{"formula": "As dangling bond (backed by one Al, one Ga and one In) with added F near the interface of Al2O3 on As-terminated In0.5Ga0.5As(001)", "case": "1.1 Å into the In0.5Ga0.5As from interface 1, the upper As-terminated (001) face of In0.5Ga0.5As against Al2O3", "xc": "HSE", "remark": "one site in one model; the passivant doesn't stay bonded at the defect; the defect moves or rebonds away from this site", "net spin polarization N↑ − N↓ in charge state -1 [μB]": 1, "length of the shortest bond formed by the F atom, with Al, charge state -1 [Å]": 1.708, "intrinsic atomic orbital (IAO) partial charge of F in charge state -1 [e]": -0.59, "maximum Hirshfeld spin moment on a single atom (As), charge state -1 [μB]": 0.37}
{"formula": "addition channel of the gas-phase CrO2Cl2 + CH3OH reaction leading to CrO(CH3O)(OH)Cl2", "xc": "ωB97M-V//ωB97X-D3(BJ)", "remark": "not checked against measurements", "molar reaction enthalpy ΔrH at T = 298 K [kJ mol⁻¹]": 51.7, "free enthalpy of reaction ΔrG at 100 °C and 1 bar [kJ mol⁻¹]": 112.4, "free enthalpy of reaction ΔrG at 200 °C and 1 bar [kJ mol⁻¹]": 128.8, "free enthalpy of reaction ΔrG at 300 °C and 1 bar [kJ mol⁻¹]": 145.0, "free enthalpy of reaction ΔrG at 400 °C and 1 bar [kJ mol⁻¹]": 161.0}
{"formula": "one W atom on free-standing pristine monolayer 1H-WSe2, at 2% biaxial tension", "case": "where it lands", "xc": "r²SCAN+rVV10", "remark": "this method missed its lab check", "d⊥ from the sheet mid-plane [Å]": 3.17}
{"formula": "TiRuGe", "sg": "Ima2", "case": "r2SCAN structure, axes c < a < b", "xc": "PBEsol + Boltzmann transport with a constant mean free path", "remark": "the same calculation in r2SCAN missed its lab check; so anisotropic that a polycrystal's value can lie far from the mean", "weak-field ordinary Hall coefficient at 295 K with the magnetic field along the a axis [×10⁻¹⁰ m³/C]": -4.41, "initial slope dρ_H/dB of the ordinary Hall resistivity for B ∥ b at 295 K (negative if electron-like) [×10⁻¹⁰ m³/C]": 10.0, "295 K low-field ordinary Hall coefficient (B along c, electrons negative, holes positive) [×10⁻¹⁰ m³/C]": -11.5, "ordinary ⟨RH⟩ (295 K, B → 0, orientation average) [×10⁻¹⁰ m³/C]": -1.96}
{"formula": "La-doped wurtzite Al0.75Sc0.25N with La on 16.7% of cation sites", "case": "(0001) film at -1% biaxial strain, one quasi-random Al28Sc12La8N48 cell, uniform polarization reversal through the layered hexagonal structure", "xc": "r²SCAN+rVV10", "remark": "this method missed its lab check; real films switch at far lower fields", "intrinsic coercive field from max. dE/dP along the path, forward switching [MV/cm]": 31.1, "Ec (intrinsic, max. path slope, backward) [MV/cm]": 34.1}
{"formula": "free pair of neutral niobium and iodine atoms", "case": "lowest electronic state found, relative to the separate atoms", "xc": "scalar-relativistic r²SCAN", "remark": "not checked against measurements", "potential energy of interaction with the atoms 1.4 Å apart [eV]": 56.72, "potential energy of interaction with the atoms 1.5 Å apart [eV]": 37.80, "potential energy of interaction with the atoms 1.6 Å apart [eV]": 24.58, "potential energy of interaction with the atoms 1.8 Å apart [eV]": 9.344, "potential energy of interaction with the atoms 2 Å apart [eV]": 1.905, "potential energy of interaction with the atoms 2.2 Å apart [eV]": -1.539}
{"formula": "the reaction cyclo[C(CHCH)CCHCHCH]* → cyclo[C(CCH)CCHCHCH]* + H* on Rh(211)", "xc": "r²SCAN+rVV10//rev-vdW-DF2", "remark": "the same calculation in rev-vdW-DF2 missed its lab check; the slab's lower magnetic state isn't used", "forward activation barrier from the adsorbed reactant [eV]": 0.43}
{"formula": "gaseous ReO3", "case": "name: rhenium trioxide", "xc": "binary-encounter-Bethe (BEB) theory on Hartree-Fock orbitals with an ωB97M-V threshold", "remark": "not checked against measurements; its ionization threshold is unsure; Hartree-Fock's electronic state may differ from DFT's", "electron collisional ionisation rate coefficient in a Maxwellian plasma with kT_e = 2 eV [m³/s]": 4.2e-17, "electron collisional ionisation rate coefficient in a Maxwellian plasma with kT_e = 3 eV [m³/s]": 5.3e-16, "electron collisional ionisation rate coefficient in a Maxwellian plasma with kT_e = 5 eV [m³/s]": 5e-15, "electron collisional ionisation rate coefficient in a Maxwellian plasma with kT_e = 10 eV [m³/s]": 3.5e-14}
{"formula": "gaseous Cu(OMe)⁺", "case": "doublet, cation of: methoxocopper", "xc": "ωB97X-D3(BJ)", "R_Cu–O [Å]": 1.878}
{"formula": "the reaction RhF5* → RhF4* + F* on Al/Rh-terminated RhAl(110)", "xc": "rev-vdW-DF2", "Rh-F separation at the saddle point for the dissociating bond [Å]": 2.70, "transition-state imaginary-mode wavenumber with immobile slab atoms, sign dropped [cm⁻¹]": 56, "q_Bader(ads) at the TS [e]": -2.72, "zero-point vibrational energy correction to the forward reaction barrier [eV]": -0.01}
{"formula": "gas-phase dissociative ionization e⁻ + HfCpCl → HfCl⁺ + Cp + 2 e⁻", "xc": "CCSD(T)//ωB97X-D3(BJ)", "remark": "not checked against measurements; a ground state's spin is unsure", "thermodynamic threshold (T = 0 K) [eV]": 11.65}
{"formula": "Ru", "sg": "P63/mmc", "case": "B–vacancy complex, B next to 8 Ru", "xc": "r²SCAN", "QTAIM atomic charge q(B) [e]": -0.13, "boron atomic volume V from Bader partitioning [Å^3]": 9.2}
{"formula": "isolated slab with 8 metal-atom layers built from bulk P42/nmc ZrO2 in the (112) orientation", "case": "indexed on a 3.6 × 3.6 × 5.2 Å cell, with 1 × (O replaced by 2 Cl) on each face per 37 Å² cell", "xc": "r²SCAN on r²SCAN+rVV10 geometries", "remark": "not checked against measurements", "bulk energy of the parent phase with respect to monoclinic P21/c bulk [meV per cation]": 79.8}
{"formula": "alpha-AlF3", "sg": "R-3c", "case": "Ta at an interstitial site", "xc": "r²SCAN", "remark": "a lower state may be missing; the spin is unsure", "unpaired-spin count for q = +5": 0.0, "unpaired-spin count for q = +4": 1, "unpaired-spin count for q = +2": 1, "unpaired-spin count for q = +1": 2, "unpaired-spin count for q = 0": 1, "unpaired-spin count for q = -1": 0.0}
{"formula": "amorphous-phase AlN", "case": "one Ne atom", "xc": "rev-vdW-DF2 on r²SCAN+rVV10 geometries", "remark": "not checked against measurements; a learned potential made the glass; in some cells counted from a lower form of the glass", "diffusion energy barrier ΔE_diff (top of the easiest pathway through the glass, with the lowest-energy site as zero), median value for 5 cells [eV]": 2.83}
{"formula": "diamond cubic Si", "sg": "Fd-3m", "case": "interstitial Fe, charge +1, spin 3/2, about C3v symmetry, nucleus: Si with 4 Si at 2.33 to 2.39 Å and 1 Fe at 2.47 Å, 2.47 Å from the atom with the most spin", "xc": "PBEsol on HSE06 geometries", "remark": "the isotropic part lacks core polarization", "isotropic ²⁹Si hyperfine parameter A_iso [MHz]": 1.25, "axial spin-dipolar term b of the ²⁹Si A-tensor (A∥ = a_iso + 2b) [MHz]": 1.14}
{"formula": "MoP", "sg": "P-6m2", "case": "free-standing 1.12 nm thick (10-10) film, 8 atomic layers, unlike faces with the top one P-terminated, 300 K, current along [0001]", "xc": "r²SCAN", "remark": "not checked against measurements", "width-normalized ballistic conductance at ΔEF = -0.2 eV [G₀/nm]": 8.32, "width-normalized ballistic conductance at ΔEF = -0.1 eV [G₀/nm]": 7.67, "width-normalized ballistic conductance at ΔEF = +0.1 eV [G₀/nm]": 8.46, "width-normalized ballistic conductance at ΔEF = +0.2 eV [G₀/nm]": 7.62}
{"formula": "amorphous Al2O3 film surface with an areal OH density of 7.2/nm²", "case": "reaction C6H6N* + H2 → aniline + H* at a full inhibitor layer of aniline (bound by aniline + OH* → C6H6N* + H2O; 4.5 per nm²), 1.11 nm² cell, gas at 10 Pa", "xc": "transition-state theory on optB88-vdW//r²SCAN+rVV10", "remark": "r2SCAN+rVV10 missed its lab check on layers' densities and losses; one patch of a glass that a learned potential made; the loss may only thin the layer; the slab has a lower form", "log10 of the site-normalized net reaction rate in s⁻¹ at 150 °C, with competing channels neglected": -17.9, "log10 of the site-normalized net reaction rate in s⁻¹ at 250 °C, with competing channels neglected": -13.9, "log10 of the site-normalized net reaction rate in s⁻¹ at 350 °C, with competing channels neglected": -11.2, "log10 of the site-normalized net reaction rate in s⁻¹ at 450 °C, with competing channels neglected": -9.3}
{"formula": "a-InGaZnO4 (cooling rate 270 K/ps)", "case": "O atom (bonded to 2 In, 1 Ga and 1 Zn; 2.69 Å from the defect) at an O vacancy holding one H (charge -1; as H on metal; the missing O was bonded to 2 In and 1 Ga; nearest metals Ga at 1.6 Å, In at 2.1 Å, In at 2.7 Å, Ga at 3.5 Å and Ga at 3.6 Å)", "xc": "r²SCAN", "remark": "not checked against measurements; a learned potential made the glass; it may ionize in a larger cell; metals trap two of the electrons, and in HSE06 such forms are almost never as stable as charge +1; without the cell's charged background, about 0.2 eV higher per unit of positive charge; with the core hole its sign may differ", "initial-state chemical shift of the O 1s binding energy from its mean in the defect-free film [eV]": 0.05, "initial-state O 1s core-level binding energy shift relative to the same atom in the defect-free structure [eV]": -0.38}
{"formula": "O at the Σ11 (113)[1-10] symmetric tilt grain boundary of fcc Al", "case": "one solute atom per 0.93 nm²", "xc": "RPBE", "remark": "only its sign in r2SCAN was checked against measurements", "solute-induced change in the work of separation per solute atom in the Rice-Wang model, solute staying where cleavage leaves it (negative = embrittling) [eV]": -0.50}
{"formula": "one Cs atom on suspended single-layer 1H-WS2 with two vertically aligned S vacancies, one per face", "case": "where it lands, in a periodic sheet of 79 atoms", "xc": "r²SCAN+rVV10", "HOMO energy relative to the vacuum level on the atom's side [eV]": -4.01, "E_LUMO − E_vac (atom side) [eV]": -3.56}
{"formula": "SiMe3(NMe2) adsorbed on TiN(111), with a full layer of O in the places of the next N, and H on one O in three", "case": "coverage 1.08 per nm², intact", "xc": "r²SCAN+rVV10", "remark": "an idealized termination", "length of the shortest O-H···N H-bond, measured from the surface H atom to the acceptor [Å]": 1.49, "largest Si-N bond length change, adsorbed minus free molecule [Å]": 0.052, "largest C-N bond length change, adsorbed minus free molecule [Å]": 0.024, "largest Si-C bond length change, adsorbed minus free molecule [Å]": -0.014}
{"formula": "amorphous indium gallium zinc oxide with an atomic ratio of In:Ga:Zn = 3:1:1", "case": "O atom (bonded to 3 In and 1 Ga; 3.69 Å from the defect) at an O vacancy (charge +2; the missing O was bonded to 3 In; nearest metals In at 2.6 Å, In at 2.6 Å, In at 2.7 Å, In at 3.1 Å and In at 3.5 Å)", "xc": "r²SCAN", "remark": "such values missed their lab check; a learned potential made the glass", "¹⁷O quadrupolar coupling constant C_Q [MHz]": 3.03, "EFG asymmetry parameter η": 0.88}
{"formula": "CH2CC adsorbed on Al-terminated RuAl(100) precovered with 1.9 tmm per nm²", "case": "1.07 nm² cell, tmm: trimethylenemethane", "xc": "RPBE//rev-vdW-DF2", "remark": "the same calculation in rev-vdW-DF2 missed its lab check on clean surfaces", "formation energy ΔEf with respect to gaseous CH4 and H2 [eV]": 5.10, "adsorption energy penalty vs. the clean surface (positive = weaker binding) [eV]": 0.07}